Simulation summary

Be diffusion by exchange with a vacancy in Si2 Ti1 (Cmcm) (on Si's site, paired with a vacancy of Si, axes a < c < b) was studied in RPBE on r2SCAN geometries (remark: the same calculation in r2SCAN missed its lab check), where its activation energy of diffusion at a fixed vacancy concentration equals 1.25 eV.

One impact of a neutral 25 eV Ar atom on initially bare Si(100), with buckled dimers (p(2×2)), after adding 8.5 F per nm² (incident along the normal, aimed at a point 0.1 Å from the highest Si atom, on a line that passes 0.78 Å from F 1.4 Å above the top and 0.10 Å from Si at the top, slab at 0 K, depths below the host's highest atom, negative above it) was studied in r2SCAN molecular dynamics (remark: one trajectory, not a mean), where its instantaneous depth of the bombarding particle 93.5 fs into the trajectory equals -1.29 Å, its instantaneous depth of the bombarding particle 178.2 fs into the trajectory equals -1.50 Å, its instantaneous depth of the bombarding particle 262.2 fs into the trajectory equals -2.01 Å, its instantaneous depth of the bombarding particle 387.8 fs into the trajectory equals -3.14 Å and its instantaneous depth of the bombarding particle 471.2 fs into the trajectory equals -4.07 Å.

Within r2SCAN + transition-state theory, oxygen vacancy (V_O) in low-density amorphous InGaZnO4 (ρ = 4.75 g/cm³) (168-atom sample no. 8) (remark: a learned potential made the glass; not checked against measurements; corrected for the glass's own relaxation; a lower path may be missing) is found to have a lg(D / cm² s⁻¹) at 100 °C, Fermi level at E_C, with trapping at charge 0 of -20.1, a lg(D / cm² s⁻¹) at 200 °C, Fermi level at E_C, with trapping at charge 0 of -16.4, a lg(D / cm² s⁻¹) at 300 °C, Fermi level at E_C, with trapping at charge 0 of -14.0 and a lg(D / cm² s⁻¹) at 400 °C, Fermi level at E_C, with trapping at charge 0 of -12.3.

Within r²SCAN, an O atom (bonded to 3 Ga; 3.63 Å from the defect) at interstitial H (charge -1; as a hydroxyl; nearest metals Ga at 2.4 Å, Zn at 2.5 Å, Zn at 2.7 Å, Ga at 3.2 Å and Ga at 3.2 Å) in amorphous Ga-Zn oxide (Ga:Zn = 2:1) (remark: not checked against measurements; a learned potential made the glass; metals trap two of the electrons; without the cell's charged background, about 0.2 eV higher per unit of positive charge; with the core hole its sign may differ) is found to have an O 1s binding energy shift without final-state effects, relative to the O average in the defect-free film of 0.48 eV and an initial-state ΔBE(O 1s) vs. the same atom without the defect of -0.11 eV.

the reaction Ni(iPr-dad)2(g) + 2 (CH3)3CNH2(g) → Ni(s) + 6 CH3CH(CH3)NCH2(g) (iPr-dad: 1,4-diisopropyl-1,4-diazabutadiene) was studied in optB88-vdW//rev-vdW-DF2 (remark: this method missed its lab check, putting depositions too far uphill), where its reaction energy (electronic) equals 4.10 eV, its ΔG at 200 °C with each gas at 1 bar equals 0.90 eV, its ΔG at 300 °C with each gas at 1 bar equals 0.31 eV and its ΔG at 400 °C with each gas at 1 bar equals -0.27 eV.

The La–W complex (La_Hf–W_Hf) in monoclinic HfO2 (P2_1/c) (charge -1, spin 1, about C1 symmetry, nucleus: Hf with 7 O at 2.04 to 2.24 Å, 3.49 Å from the atom with the most spin) was studied in PBEsol on HSE06 geometries (remark: hardly checked against measurements for such a metal; the isotropic part lacks core polarization), where its isotropic hyperfine coupling constant of ¹⁷⁷Hf equals 4.79 MHz and its dipolar ¹⁷⁷Hf hyperfine coupling constant T (A∥ = a_iso + 2T) equals 0.21 MHz.

An O atom (bonded to 1 In, 1 Ga and 2 Zn; 2.34 Å from the defect) at an O vacancy holding one H (charge +1; as H on metal; the missing O was bonded to 1 Ga and 3 Zn; nearest metals Zn at 1.6 Å, Ga at 2.3 Å, Zn at 2.5 Å, Ga at 3.0 Å and Zn at 3.2 Å) in amorphous mixed oxide of indium, gallium and zinc in the atomic proportions 1:3:6 was studied in r²SCAN (remark: such values missed their lab check; a learned potential made the glass; the sign means little, as η is near 1), where its ¹⁷O quadrupole coupling C_Q (eQV_zz/h) equals -2.37 MHz and its EFG tensor asymmetry equals 0.95.

the gas-phase dissociative ionization e⁻ + Co(vtms)(CO)2(NO) → Co(vtms)(CO)(NO)⁺ (rearranged) + CO + 2 e⁻ (vtms: vinyltrimethylsilane) was studied in B2GP-PLYP-D3(BJ)//ωB97X-D3(BJ) (remark: not checked against measurements), where its thermodynamic energy threshold E_thr at 0 K equals 8.70 eV.

Ca on Al's site next to a vacancy of Al in α-Al2O3 (R-3c) (charge -2, atom: O with 1 O at 1.49 Å, 2 Al at 1.87 to 1.93 Å and 1 Ca at 2.16 Å, 1.8 Å from the defect) was studied in r2SCAN ΔSCF (remark: such values missed their lab check), where its initial-state contribution to the O 1s core-level shift relative to the perfect crystal equals 1.93 eV.

aqueous-phase rupture of the Si–O linkage by H2O, facilitated by H3PO4, in zirconium silicate modeled as the cluster SiF3-OZr(OH)3 (3 further explicit waters, etchant at 1 mol/L, associative path) was studied in r2SCAN-D4/SMD//B3LYP-D4 (remark: this method missed its lab check; includes the metal's uptake of water; the metal may hold too few waters; forms with a further bridge, which can be much lower, were left out), where its free energy of the pre-reaction complex with respect to the isolated reactants at 25 °C equals -45.0 kJ/mol, its G(TS1) − ΣG(isolated reactants) at 25 °C (Si–O bond formation and 2 H transfers) equals -26.4 kJ/mol, its relative free energy ΔG of the adduct IM1 at 25 °C (separated reactants taken as zero) equals -47.9 kJ/mol, its relative free energy of the second transition structure (H transfer) at 25 °C, with the sum of the isolated reactants set to zero equals -34.0 kJ/mol, its free energy of intermediate 2 (an adduct) with respect to the isolated reactants at 25 °C equals -34.6 kJ/mol and its free energy at 25 °C of the third activated complex (cleavage of the Si-O bond) with the separated reactants taken as zero equals -12.8 kJ/mol.

Within transition-state theory on r2SCAN+rVV10, the etch step (*O)2SiF2 + Cl(g) → (*O)SiClF2 + *O• (Cl• breaking the Si-O back bond, from the Si side; once the site has reacted with 1 HF) on a-SiO2 surface, F surface density 4.1 nm⁻² (at a site where one Si atom starts bonded to F at 1.56, F at 1.57, O at 1.60, O at 1.60 Å, 1.45 nm² cell) (remark: this method missed its lab check on barriers; one patch of a glass that a learned potential made; one site of one small amorphous model; semilocal DFT tends to lower or remove radicals' barriers; the surface is metastable, as it has a lower form) is found to have a common logarithm of the elementary-step rate constant in s⁻¹ at 25 °C, referenced to the adsorbed state of -9.5, a common logarithm of the elementary-step rate constant in s⁻¹ at 250 °C, referenced to the adsorbed state of -0.4 and a common logarithm of the elementary-step rate constant in s⁻¹ at 600 °C, referenced to the adsorbed state of 4.4.

Within optB86b-vdW on r2SCAN geometries, Mg interstitial migration in Al1 C1 V2 (P6_3/mmc) (remark: not checked against measurements; a structure wasn't relaxed in its final electronic state) is found to have an in-plane migration barrier, (001) plane of 0.38 eV, an upper limit on the migration energy for diffusion in all three dimensions of 6.91 eV, a dissolution energy of Mg at the rate-limiting saddle point (reference: bulk magnesium) of 4.81 eV, a true interstitial energy above the ground-state configuration on a host lattice site of 0.19 eV and an activation energy for migration as a true interstitial, with no stop on a host atom's site of 0.20 eV.

the gas-phase abstraction Mo((CH3)3CN)2(N(CH3)2)2 + CH3 → Mo((CH3)3CN)2(CH3NCH2)(N(CH3)2) + CH4 was studied in transition-state theory with Eckart tunneling on PBE0-D3(BJ)//ωB97X-D3(BJ) (remark: not checked against measurements), where its log10(k_∞/cm³ molecule⁻¹ s⁻¹) at 100 °C equals -15.6, its log10(k_∞/cm³ molecule⁻¹ s⁻¹) at 200 °C equals -15.2, its log10(k_∞/cm³ molecule⁻¹ s⁻¹) at 300 °C equals -14.9 and its log10(k_∞/cm³ molecule⁻¹ s⁻¹) at 400 °C equals -14.7.

Within r²SCAN, the Mg–Y complex (Mg_Al–Y_Al) in Al1 N1 (in its lowest form at each charge) (remark: not checked against measurements) is found to have a relaxation volume in charge state -1 with the Fermi level at the valence band maximum of 17.3 Å^3, a relaxation volume of the defect with charge -1, electron chemical potential at the CBM of 10.6 Å^3, a gradient of formation energy against tensile biaxial strain, (001) plane, charge -1, p-type limit (E_F at VBM) of -541 meV/%, a strain derivative of the defect formation energy for uniaxial stress along [100] (tensile strain positive), charge state -1, E_F at the VBM, minimum over defect orientations of -201 meV/% and a maximum strain derivative of the defect formation energy over orientations, uniaxial tension along [100], charge state -1, Fermi level at the VBM of -189 meV/%.

An O atom (bonded to 1 In and 2 Ga at 1.80 to 2.17 Å) in amorphous mixed oxide of indium, gallium and zinc in the atomic proportions 3:2:1 (defect-free, quenched sample 7) was studied in r²SCAN (remark: such values missed their lab check; a learned potential made the glass), where its ¹⁷O quadrupole coupling C_Q (eQV_zz/h) equals 4.28 MHz and its EFG tensor asymmetry equals 0.75.

Within HISS, Si DB with Si_2O backbonding near the HfO2/Si(001) interface (0.6 Å into the Si from interface 2, the lower (001) face of Si against HfO2, total charge 0, reaction: Si-H + HF → Si-F + H2) (remark: one path at one site in one model; not checked against measurements) is found to have an energy barrier from the initial state to the transition state of 1.23 eV, a reverse barrier of 2.48 eV and a reaction energy of -1.26 eV.

The band of the twist of CH2 bonded to C and Ru (mixed with the rock of CH2 bonded to C and Ru; the higher in wavenumber of 2 such; one mode per cell) at the reacting site after the step Ru(dmbd)(CO)3 → Ru(dmbd)(CO)2* + CO (dmbd = 2,3-dimethylbutadiene) on NH2/NH-terminated β-Si3N4(0001) (6.0 NH2 nm⁻², 6.0 NH nm⁻²) (1.5 nm² cell) was studied in rev-vdW-DF2 (remark: such values missed their lab check in r2SCAN+rVV10; the product may have lower forms), where its harmonic vibrational wavenumber ν̃ equals 815 cm⁻¹.

Within ωB97M-V/SMD//B3LYP-D4, the aqueous cleavage of the Ge-Ge bond of Ge(OH)F2-GeH3 (a cluster model of germanium) by F⁻ (3 further explicit waters, etchant at 1 mol/L, associative path) (remark: this method missed its lab check) is found to have a Gibbs free energy of the product complex relative to the separated reactants at 25 °C of -7.8 kJ/mol.

the aqueous cleavage of the Si-Sb bond of SiH2(OH)-SbH2 (a cluster model of antimony-doped silicon) by F⁻ with NH4⁺ (3 further explicit waters, etchant at 1 mol/L, its parts already together, associative path) was studied in r2SCAN-D4/SMD//B3LYP-D4 (remark: this method missed its lab check; the vibrations don't confirm a saddle), where its ΔG_TS1 relative to the sum of the isolated reactants (Si–F bond making, T = 25 °C) equals 40.9 kJ/mol.

Pd on Si's site in zinc-blende GeSi (F-43m) (in the growth that favours it most, with chemical potentials relative to the elements of -1.02 eV for Pd and 0 eV for Si) was studied in r2SCAN with HSE06 band edges (remark: not checked against measurements), where its formation energy at the VBM for charge state +2 equals 2.25 eV and its formation energy at the VBM for charge state +1 equals 1.92 eV.

The removal of one surface atom as WO2F2(g) on initially clean m-WO3(001) after O → 2 F exchange at 3.7 O sites per nm² (1.08 nm² cell) was studied in HSE06//r2SCAN+rVV10 (remark: not checked against measurements; a rebuilt layer, which a real surface needn't reach; an upper bound), where its ΔE_removal at the most favorable site found, with any ligands drawn from the surface equals 2.87 eV.

An O atom (bonded to 1 Ga and 3 Zn; 3.23 Å from the defect) at an O vacancy holding two H (charge +2; as one H on metal and a hydroxyl; the missing O was bonded to 4 Zn; nearest metals Zn at 1.9 Å, Zn at 2.0 Å, Zn at 2.4 Å, Zn at 2.7 Å and Zn at 3.5 Å) in gallium zinc oxide (amorphous, 1 Ga per 5 Zn) was studied in r²SCAN (remark: not checked against measurements; a learned potential made the glass; without the cell's charged background, about 0.2 eV higher per unit of positive charge; with the core hole its sign may differ), where its O 1s binding energy shift without final-state effects, relative to the O average in the defect-free film equals 0.68 eV and its initial-state ΔBE(O 1s) vs. the same atom without the defect equals 0.17 eV.

Within r²SCAN, the Y–H complex (Y_Ca–H_i) in fluorite CaF2 (in its lowest form at each charge) (remark: not checked against measurements) is found to have a minimum principal component of the elastic dipole tensor for q = 0 (positive = expansive) of 0.7 eV, a middle principal value of the elastic dipole tensor P_ij at q = 0 (positive = expands the crystal) of 2.2 eV and a largest principal value of the elastic dipole tensor in charge state 0 (positive for lattice expansion) of 2.2 eV.

the fifth transition state in the aqueous cleavage of the Si-N bond of Si(NHSiH3)(NH2)2-NHSiH3 (a cluster model of silicon nitride) by HF2⁻ with NH4⁺ (3 further explicit waters, etchant at 1 mol/L, its parts already together, associative path; at this point: H transfer) was studied in ωB97M-V/SMD//B3LYP-D4, where its Si–N(leaving group) Wiberg bond index equals 0.45, its IAO net charge q(Si) of the central atom equals 1.79 e and its IAO charge on the leaving N equals -0.95 e.

The Ca–Hf complex (Ca_Y–Hf_Y) in bixbyite Y2O3 (charge -1, spin 1/2, on the Y site with 6 O at a mean 2.28 Å and the Y site with 6 O at a mean 2.28 Å, about C1 symmetry, nucleus: O with 4 Y at 2.22 to 2.28 Å, 4.15 Å from the atom with the most spin) was studied in HSE06, where its isotropic hyperfine parameter a for ¹⁷O equals -16.1 MHz, its axial component of the ¹⁷O hyperfine tensor, (A∥ − A_iso)/2 equals -3.54 MHz, its nuclear quadrupole coupling constant of ¹⁷O equals -0.88 MHz, its asymmetry parameter of the electric-field-gradient (EFG) tensor equals 0.89, its spin density integrated over the atom's Voronoi cell equals 0.067 electrons and its PAW-sphere s spin population of the atom equals 0.002 electrons.

Within optB86b-vdW on r2SCAN geometries, a Rh substitutional on Ti in N1 Ti1 (Fm-3m) (rich limits set by the pure elements or spontaneous vacancies, ignoring other compounds) (remark: not checked against measurements) is found to have a dissolution energy of Rh from bulk Rh (Ti-rich) of 5.02 eV and a dissolution energy of Rh from bulk Rh (N-rich) of 2.50 eV.

Within ωB97M-V/SMD//B3LYP-D4, INT-2 in the H2O2-driven aqueous oxidation of the Ga-P bond of Ga(OH)2(H2O)-PH2 representing GaP (4 further explicit waters, etchant at 1 mol/L, multistep oxidation; at this point: with the bond whole and a new group other than water on the metal) is found to have a Ga–P(leaving group) Wiberg bond index of 0.46, an IAO net charge q(Ga) of the central atom of 1.19 e and an IAO charge on the leaving P of 0.24 e.

the RuF5 adsorbate on the Al/Ru-terminated RuAl(110) facet was studied in optB88-vdW//rev-vdW-DF2 (remark: the same calculation in rev-vdW-DF2 missed its lab check on binding energies), where its Gibbs free energy change on adsorption (harmonic) at 200 °C and 10 Pa equals -4.26 eV, its Gibbs free energy change on adsorption (harmonic) at 300 °C and 10 Pa equals -3.98 eV and its Gibbs free energy change on adsorption (harmonic) at 400 °C and 10 Pa equals -3.70 eV.

Within RPBE//r2SCAN+rVV10, the reaction WCl4* → WCl3* + Cl* (further dissociation; following WCl5 → WCl4* + Cl*; the grafted W is bonded to three Pt of the surface) on bare Pt(111) surface (1.07 nm² cell) (remark: not checked against measurements; its electronic state is in doubt) is found to have an E_act of 0.07 eV and a reverse barrier of 0.08 eV.

Within r²SCAN, Ca on Ru's site in RuTi (Pm-3m) (rich limits set by the pure elements or spontaneous vacancies, ignoring other compounds) (remark: not checked against measurements; may not be converged with the cell's size) is found to have a dissolution energy of Ca from bulk Ca (Ru-rich) of 4.98 eV and a dissolution energy of Ca from bulk Ca (Ti-rich) of 3.28 eV.

Within r2SCAN+rVV10 on r2SCAN geometries, an extra Li atom in amorphous TiSi2O6 (charge +1, Fermi level at mid-gap, mean over cells' lowest sites) (remark: not checked against measurements; a learned potential made the glass) is found to have a dissolution energy relative to bulk Li of -3.26 eV and a solution energy relative to an isolated Li atom of -4.89 eV.

Within HSE06, a Ga-on-P antisite defect in Ga1 P1 (charge 0, spin 1, about C3v symmetry, nucleus: Ga with 1 Ga at 2.35 Å and 3 P at 2.36 to 2.37 Å, 2.35 Å from the atom with the most spin) (remark: the ground state is unsure; the isotropic part lacks core polarization) is found to have a ⁶⁹Ga principal hyperfine coupling constant (smallest in magnitude) of -66.7 MHz, a ⁶⁹Ga principal hyperfine coupling constant (second largest in magnitude) of -66.7 MHz and a largest-magnitude principal value of the ⁶⁹Ga hyperfine tensor of -69.7 MHz.